Ru7Al (Fm-3m), on the lattice of Co7Al
functional: r²SCAN
density of states within about 0.2 eV of the Fermi level: 0.826 states/eV per atom

InTe (indium monotelluride) (Fm-3m), ε = +2.4% along [111], all other strain components zero
functional: AM05
density of states within about 0.2 eV of the Fermi level: 0.494 states/eV per atom
mean Fermi velocity: 9.394 10⁵ m/s
energy relative to the unstrained cell: 3.983 meV/atom
uniaxial stress, positive in tension: 1.496 GPa

HfTi4C4P (I4/mmm), lattice parameters set to HfZr4C4P values
functional: LDA
density of states within about 0.2 eV of the Fermi level: 0.257 states/eV per atom

NiAgCu6 (Pmm2), -1% biaxial strain in the (010) plane
functional: PBEsol
density of states within about 0.2 eV of the Fermi level: 0.413 states/eV per atom
energy relative to the unstrained cell: 2.536 meV/atom
mean in-plane stress, positive in tension: -3.460 GPa

marcasite-type nickel diarsenide, under biaxial strain of +2.25% in the (001) plane, other dimensions fixed
functional: PBEsol
density of states within about 0.2 eV of the Fermi level: 0.426 states/eV per atom
energy relative to the unstrained cell: 13.93 meV/atom
mean in-plane stress, positive in tension: 6.101 GPa

Cu4ZnSn (C2/m)
functional: PBEsol
density of states within about 0.2 eV of the Fermi level: 0.256 states/eV per atom

rock-salt lanthanum antimonide
functional: HSE06
density of states within about 0.2 eV of the Fermi level: 0.085 states/eV per atom

BaSrGe4 (P2/m), lattice parameters set to BaSrSi4 values
functional: LDA
density of states within about 0.2 eV of the Fermi level: 0.093 states/eV per atom

Fe3Co2Ni5 (P3m1)
functional: mBEEF
density of states within about 0.2 eV of the Fermi level: 0.849 states/eV per atom
spin polarisation near the Fermi level: -68.19 %
largest spin moment on one atom: 2.708 μB

ZrTa2Fe3 (P4/mmm), +2.4% biaxial strain in the (001) plane
functional: LDA (VWN)
density of states within about 0.2 eV of the Fermi level: 0.863 states/eV per atom
spin polarisation near the Fermi level: 60.36 %
largest spin moment on one atom: 0.846 μB

NiAs-type AlAs (P63/mmc), -2% biaxial strain in the (0001) plane
functional: PBEsol
density of states within about 0.2 eV of the Fermi level: 0.231 states/eV per atom
mean Fermi velocity: 6.228 10⁵ m/s
mean in-plane stress, positive in tension: -3.327 GPa

WRh2Al (P4/mmm), (100) biaxial strain, ε = +2%
functional: r²SCAN
density of states within about 0.2 eV of the Fermi level: 0.310 states/eV per atom
mean Fermi velocity: 6.128 10⁵ m/s
energy relative to the unstrained cell: 17.85 meV/atom
mean in-plane stress, positive in tension: 9.984 GPa